Simulation summary

## GeSn3S7Se in R3m
MACE-MPA-0 (machine-learned potential) results
elastic stiffness constant C44: 26.35 GPa
νH: 0.250
isotropic aggregate VP: 4.338 km s⁻¹
vt (polycrystal): 2.504 km s⁻¹
θD^el: 289.7 K

## Ti2FeNi9 in P4/mmm
EAM (force field) results
elastic stiffness constant C44: 99.17 GPa
νH: 0.315
isotropic aggregate VP: 5.402 km s⁻¹
vt (polycrystal): 2.808 km s⁻¹
θD^el: 410.9 K

## Co4RhRuSc2C2 in I4/mmm
PET-OMat-S (machine-learned potential) results
elastic stiffness constant C44: 85.87 GPa
νH: 0.293
isotropic aggregate VP: 6.605 km s⁻¹
vt (polycrystal): 3.571 km s⁻¹
θD^el: 519.1 K

## Lu5Se4O in I4/mmm
SevenNet-l3i5 (machine-learned potential) results
elastic stiffness constant C44: 21.74 GPa
νH: 0.322
isotropic aggregate VP: 3.386 km s⁻¹
vt (polycrystal): 1.733 km s⁻¹
θD^el: 209.9 K

## ZnMg5Se5Te in P3
PET-OMat-S (machine-learned potential) results
elastic stiffness constant C44: 14.97 GPa
νH: 0.331
isotropic aggregate VP: 4.324 km s⁻¹
vt (polycrystal): 2.172 km s⁻¹
θD^el: 240.2 K

## RhCo2CuAl4 in R-3m
PET-OMat-S (machine-learned potential) results
elastic stiffness constant C44: 47.30 GPa
νH: 0.346
isotropic aggregate VP: 5.963 km s⁻¹
vt (polycrystal): 2.891 km s⁻¹
θD^el: 416.2 K

## PdFeP in P4/nmm
PET-OMat-S (machine-learned potential) results
elastic stiffness constant C44: 33.26 GPa
νH: 0.362
isotropic aggregate VP: 5.452 km s⁻¹
vt (polycrystal): 2.538 km s⁻¹
θD^el: 362.6 K

## Ni2Cu7 in P-31m
SevenNet-l3i5 (machine-learned potential) results
elastic stiffness constant C44: 44.20 GPa
νH: 0.367
isotropic aggregate VP: 5.049 km s⁻¹
vt (polycrystal): 2.311 km s⁻¹
θD^el: 343.9 K

## GeSe2 in I-42d, on the lattice of GeS2
PET-MAD-S 1.6 (machine-learned potential) results
elastic stiffness constant C44: 36.85 GPa
νH: 0.310
isotropic aggregate VP: 3.406 km s⁻¹
vt (polycrystal): 1.787 km s⁻¹
θD^el: 205.4 K

## VGe2 in I4/mmm
PET-OMat-S (machine-learned potential) results
elastic stiffness constant C44: 125.1 GPa
νH: 0.222
isotropic aggregate VP: 5.847 km s⁻¹
vt (polycrystal): 3.494 km s⁻¹
θD^el: 467.6 K

## InKBr3 in R-3
SevenNet-l3i5 (machine-learned potential) results
elastic stiffness constant C44: 4.75 GPa
νH: 0.355
isotropic aggregate VP: 2.504 km s⁻¹
vt (polycrystal): 1.185 km s⁻¹
θD^el: 118.5 K

## Hg5CdSSe5 in P3m1
DFT-r2SCAN results
elastic stiffness constant C44: 11.56 GPa
νH: 0.378
isotropic aggregate VP: 3.066 km s⁻¹
vt (polycrystal): 1.357 km s⁻¹
θD^el: 148.4 K